DFT results

Task: estimate the ωB97M-V/SMD//B3LYP-D4 result for the aqueous cleavage of the Y-O bond of Y(OH)2(H2O)-OSi(OH)3 (a cluster model of a silicate of Y) by acid hydrolysis with H3O⁺ (3 further explicit waters, etchant at 1 mol/L, hydrolysis) (remark: this method missed its lab check; the change with temperature is unreliable; the metal has fewer neighbors than in many solids, so may react far more easily than its film; the metal may hold too few waters; ωB97M-V's barriers on metals are below measured ones; forms with a further bridge, which can be much lower, were left out).
Answer: free energy of activation ΔG_act (80 °C, max. rise from reactants or any prior minimum) 53.3 kJ mol⁻¹, lg(k/s⁻¹) per bond from Eyring theory at 80 °C and c(etchant) = 1 mol/L 5.0, free energy of activation ΔG_act (160 °C, max. rise from reactants or any prior minimum) 55.6 kJ mol⁻¹ and lg(k/s⁻¹) per bond from Eyring theory at 160 °C and c(etchant) = 1 mol/L 6.2

Task: estimate the ωB97M-V/SMD//B3LYP-D4 result for the aqueous reaction in which the HO2⁻ anion oxidizes the germanium–silicon bond of the SiGe model cluster GeH(OH)2-SiH3 (3 further explicit waters, etchant at 1 mol/L, multistep oxidation) (remark: this method missed its lab check; the change with temperature is unreliable; ωB97M-V's barriers for Ge and SiGe are far above those from measured etch rates).
Answer: ΔG‡ at 80 °C (maximum rise in G from the reactants or any prior on- or off-path minimum) 46.1 kJ mol⁻¹ and lg(k/s⁻¹) per bond from Eyring theory at 80 °C and c(etchant) = 1 mol/L 6.0

Task: estimate the ωB97M-V/SMD//B3LYP-D4 result for the BN cluster model B(NH2)2–NHB(NH2)2 undergoing B–N bond cleavage by HF2⁻ (aq) (3 further explicit waters, etchant at 1 mol/L, associative path) (remark: this method missed its lab check; the change with temperature is unreliable).
Answer: free energy of activation ΔG_act (80 °C, max. rise from reactants or any prior minimum) 69.6 kJ mol⁻¹ and lg(k/s⁻¹) per bond from Eyring theory at 80 °C and c(etchant) = 1 mol/L 2.6

Q: What does ωB97M-V/SMD//B3LYP-D4 give for the cleavage of the Ge–Si bond by aqueous HF2⁻ in the GeH2(SiH3)-SiH3 cluster model of SiGe (4 further explicit waters, etchant at 1 mol/L, direct path with no adduct) (remark: this method missed its lab check; the change with temperature is unreliable; ωB97M-V's barriers for Ge and SiGe are far above those from measured etch rates)?
A: The free energy of activation ΔG_act (80 °C, max. rise from reactants or any prior minimum) is 163.8 kJ mol⁻¹ and the lg(k/s⁻¹) per bond from Eyring theory at 80 °C and c(etchant) = 1 mol/L is -11.4.

Q: What does ωB97M-V/SMD//B3LYP-D4 give for the aqueous cleavage of the Si-O bond of Si(OH)-O at a corner of the cube Si8O12, whose other corners bear H (a cluster model of SiO2) by acid hydrolysis with H3O⁺ (3 further explicit waters, etchant at 1 mol/L, associative path) (remark: this method missed its lab check; the change with temperature is unreliable; probably too high, as the hydronium must stay beside the bond)?
A: The free energy of activation ΔG_act (80 °C, max. rise from reactants or any prior minimum) is 108.5 kJ mol⁻¹, the lg(k/s⁻¹) per bond from Eyring theory at 80 °C and c(etchant) = 1 mol/L is -3.2, the free energy of activation ΔG_act (160 °C, max. rise from reactants or any prior minimum) is 123.3 kJ mol⁻¹ and the lg(k/s⁻¹) per bond from Eyring theory at 160 °C and c(etchant) = 1 mol/L is -1.9.

Task: estimate the ωB97M-V/SMD//B3LYP-D4 result for Zn-O bond cleavage in Zn(OH)(H2O)2-OGa(OH)2(H2O) (a cluster model for In, Ga, Zn or Sn oxides such as IGZO or ITO) by aqueous HF (3 further explicit waters, etchant at 1 mol/L, a path on which the metal first binds the new group) (remark: this method missed its lab check; the change with temperature is unreliable; the metal has fewer neighbors than in many solids, so may react far more easily than its film; the metal may hold too few waters; ωB97M-V's barriers on metals are below measured ones; forms with a further bridge, which can be much lower, were left out).
Answer: free energy of activation ΔG_act (80 °C, max. rise from reactants or any prior minimum) 31.4 kJ mol⁻¹ and lg(k/s⁻¹) per bond from Eyring theory at 80 °C and c(etchant) = 1 mol/L 8.2

Task: estimate the ωB97M-V/SMD//B3LYP-D4 result for aqueous scission of the Si-Si bond in Si(OH)-Si by HF2⁻ together with NH4⁺ at the corner of a 10-atom silicon cage terminated with H, a cluster model of Si (111) (3 further explicit waters, etchant at 1 mol/L, its parts already together, associative path) (remark: this method missed its lab check; the change with temperature is unreliable).
Answer: free energy of activation ΔG_act (80 °C, max. rise from reactants or any prior minimum) 86.4 kJ mol⁻¹ and log10 of the Eyring rate constant per bond (s⁻¹) at 80 °C and 1 M preassociated etchant 0.1

Q: What does ωB97M-V/SMD//B3LYP-D4 give for neutral Si–N hydrolysis of SiF3-NHSiH3 (Si3N4 cluster model) in water (4 further explicit waters, in pure water, associative path) (remark: this method missed its lab check; the change with temperature is unreliable; rough, as its top isn't a saddle; ωB97M-V's Si-N barriers are far below those from measured etch rates)?
A: The free energy of activation ΔG_act (80 °C, max. rise from reactants or any prior minimum) is 32.6 kJ mol⁻¹, the log10 of the per-bond transition state theory rate in s⁻¹ at 80 °C in pure H2O is 8.0, the free energy of activation ΔG_act (160 °C, max. rise from reactants or any prior minimum) is 46.5 kJ mol⁻¹ and the log10 of the per-bond transition state theory rate in s⁻¹ at 160 °C in pure H2O is 7.4.

Task: estimate the ωB97M-V/SMD//B3LYP-D4 result for the cleavage of the Si–Ge bond by aqueous HF2⁻ in the Si(OH)2F-GeH3 cluster model of SiGe (3 further explicit waters, etchant at 1 mol/L, associative path) (remark: this method missed its lab check; the change with temperature is unreliable; ωB97M-V's barriers for Ge and SiGe are far above those from measured etch rates).
Answer: free energy of activation ΔG_act (80 °C, max. rise from reactants or any prior minimum) 50.9 kJ mol⁻¹ and lg(k/s⁻¹) per bond from Eyring theory at 80 °C and c(etchant) = 1 mol/L 5.3

Q: What does ωB97M-V/SMD//B3LYP-D4 give for H2O2-mediated Sc–O bond scission in the Sc2O3 model cluster Sc(OH)2(H2O)-OSc(OH)2(H2O) in water without cleavage of the etchant's O–O bond (3 further explicit waters, etchant at 1 mol/L, a path on which the metal first binds the new group) (remark: this method missed its lab check; the change with temperature is unreliable; the metal has fewer neighbors than in many solids, so may react far more easily than its film; the metal may hold too few waters; ωB97M-V's barriers on metals are below measured ones; forms with a further bridge, which can be much lower, were left out)?
A: The ΔG‡ at 80 °C (maximum rise in G from the reactants or any prior on- or off-path minimum) is 51.0 kJ mol⁻¹.

Task: estimate the ωB97M-V/SMD//B3LYP-D4 result for the aqueous oxidation of the Si-Ge bond of Si(OH)2-Ge on an edge of a ten-atom cage cut from silicon and capped with H, as on a (100) face, with Si elsewhere (a cluster model of SiGe) by HO2⁻ (3 further explicit waters, etchant at 1 mol/L, multistep oxidation) (remark: this method missed its lab check; the change with temperature is unreliable; ωB97M-V's barriers for Ge and SiGe are far above those from measured etch rates).
Answer: free energy of activation ΔG_act (80 °C, max. rise from reactants or any prior minimum) 40.8 kJ mol⁻¹ and lg(k/s⁻¹) per bond from Eyring theory at 80 °C and c(etchant) = 1 mol/L 6.8

Q: What does ωB97M-V/SMD//B3LYP-D4 give for the etch reaction of GeH2(OH)-GeH3 with NH4⁺/HF2⁻ (germanium cluster model, Ge-Ge bond breaking, aqueous) (3 further explicit waters, etchant at 1 mol/L, its parts already together, direct path with no adduct) (remark: this method missed its lab check; the change with temperature is unreliable; ωB97M-V's barriers for Ge and SiGe are far above those from measured etch rates)?
A: The free energy of activation ΔG_act (80 °C, max. rise from reactants or any prior minimum) is 141.3 kJ mol⁻¹ and the log10 of the Eyring rate constant per bond (s⁻¹) at 80 °C and 1 M preassociated etchant is -8.0.

Q: What does ωB97M-V/SMD//B3LYP-D4 give for Si-Si bond breaking in SiF2-Si by HF2⁻/NH4⁺ in water, edge site, ten-atom Si cage with H termination, (100)-face cluster model (3 further explicit waters, etchant at 1 mol/L, its parts already together, associative path) (remark: this method missed its lab check; the change with temperature is unreliable)?
A: The free energy of activation ΔG_act (80 °C, max. rise from reactants or any prior minimum) is 58.5 kJ mol⁻¹ and the log10 of the Eyring rate constant per bond (s⁻¹) at 80 °C and 1 M preassociated etchant is 4.2.

Q: What does ωB97M-V/SMD//B3LYP-D4 give for the Si–N bond-breaking reaction between HF and Si(OH)3-NHSi(NH2)3 (silicon nitride in the cluster approximation) under aqueous conditions (3 further explicit waters, etchant at 1 mol/L, associative path) (remark: this method missed its lab check; the change with temperature is unreliable; ωB97M-V's Si-N barriers are far below those from measured etch rates)?
A: The free energy of activation ΔG_act (80 °C, max. rise from reactants or any prior minimum) is 44.8 kJ mol⁻¹ and the lg(k/s⁻¹) per bond from Eyring theory at 80 °C and c(etchant) = 1 mol/L is 6.2.

Task: estimate the ωB97M-V/SMD//B3LYP-D4 result for Sn-O bond breaking by F⁻(aq) in SnO2 modeled as a Sn(OH)3-OSn(OH)3 cluster (3 further explicit waters, etchant at 1 mol/L, a path on which the metal first binds the new group) (remark: this method missed its lab check; the change with temperature is unreliable; the metal has fewer neighbors than in many solids, so may react far more easily than its film; the metal may hold too few waters; ωB97M-V's barriers on metals are below measured ones; forms with a further bridge, which can be much lower, were left out).
Answer: free energy of activation ΔG_act (80 °C, max. rise from reactants or any prior minimum) 48.7 kJ mol⁻¹ and lg(k/s⁻¹) per bond from Eyring theory at 80 °C and c(etchant) = 1 mol/L 5.7

Q: What does ωB97M-V/SMD//B3LYP-D4 give for acid hydrolysis with H3O⁺ of the Si–H bond of Si(SiH3)2F–H, a Si cluster model, in water (3 further explicit waters, etchant at 1 mol/L, associative path) (remark: this method missed its lab check; the change with temperature is unreliable; probably too high, as the hydronium must stay beside the bond)?
A: The free energy of activation ΔG_act (80 °C, max. rise from reactants or any prior minimum) is 119.4 kJ mol⁻¹, the lg(k/s⁻¹) per bond from Eyring theory at 80 °C and c(etchant) = 1 mol/L is -4.8, the free energy of activation ΔG_act (160 °C, max. rise from reactants or any prior minimum) is 134.3 kJ mol⁻¹ and the lg(k/s⁻¹) per bond from Eyring theory at 160 °C and c(etchant) = 1 mol/L is -3.2.

Q: What does ωB97M-V/SMD//B3LYP-D4 give for the cleavage of the Ge–O bond by aqueous OH⁻ in the Ge(OH)3-OGe(OH)3 cluster model of GeO2 (6 further explicit waters, etchant at 1 mol/L, associative path) (remark: this method missed its lab check; the change with temperature is unreliable)?
A: The free energy of activation ΔG_act (80 °C, max. rise from reactants or any prior minimum) is 22.4 kJ mol⁻¹ and the lg(k/s⁻¹) per bond from Eyring theory at 80 °C and c(etchant) = 1 mol/L is 9.6.

Q: What does ωB97M-V/SMD//B3LYP-D4 give for the aqueous etch step in which water, assisted by NH3, cleaves the Si-Si bond of the Si cluster model SiF3-SiH3 (3 further explicit waters, etchant at 1 mol/L, associative path) (remark: this method missed its lab check; the change with temperature is unreliable)?
A: The free energy of activation ΔG_act (80 °C, max. rise from reactants or any prior minimum) is 74.1 kJ mol⁻¹ and the lg(k/s⁻¹) per bond from Eyring theory at 80 °C and c(etchant) = 1 mol/L is 1.9.

Q: What does ωB97M-V/SMD//B3LYP-D4 give for the aqueous oxidation of the Ge-Ge bond of GeH3-GeH3 (a cluster model of germanium) by H2O2 with NH3 (3 further explicit waters, etchant at 1 mol/L, its parts already together, one-step oxidation) (remark: this method missed its lab check; the change with temperature is unreliable; ωB97M-V's barriers for Ge and SiGe are far above those from measured etch rates)?
A: The free energy of activation ΔG_act (80 °C, max. rise from reactants or any prior minimum) is 156.6 kJ mol⁻¹ and the log10 of the Eyring rate constant per bond (s⁻¹) at 80 °C and 1 M preassociated etchant is -10.3.

Q: What does ωB97M-V/SMD//B3LYP-D4 give for Ge–Si bond oxidation in GeH2(SiH3)-SiH3 (SiGe cluster model) by aqueous H2O2 (2 further explicit waters, etchant at 1 mol/L, multistep oxidation) (remark: this method missed its lab check; the change with temperature is unreliable; ωB97M-V's barriers for Ge and SiGe are far above those from measured etch rates)?
A: The free energy of activation ΔG_act (80 °C, max. rise from reactants or any prior minimum) is 150.2 kJ mol⁻¹ and the lg(k/s⁻¹) per bond from Eyring theory at 80 °C and c(etchant) = 1 mol/L is -9.3.

Task: estimate the ωB97M-V/SMD//B3LYP-D4 result for the Sn–O cleavage reaction SnF3–OSi(OH)3 + HF + H3O⁺ in water (tin silicate cluster model) (3 further explicit waters, etchant at 1 mol/L, its parts already together, a path on which the metal first binds the new group) (remark: this method missed its lab check; the change with temperature is unreliable; the metal has fewer neighbors than in many solids, so may react far more easily than its film; the metal may hold too few waters; ωB97M-V's barriers on metals are below measured ones; forms with a further bridge, which can be much lower, were left out).
Answer: free energy of activation ΔG_act (80 °C, max. rise from reactants or any prior minimum) 31.1 kJ mol⁻¹ and log10 of the Eyring rate constant per bond (s⁻¹) at 80 °C and 1 M preassociated etchant 8.3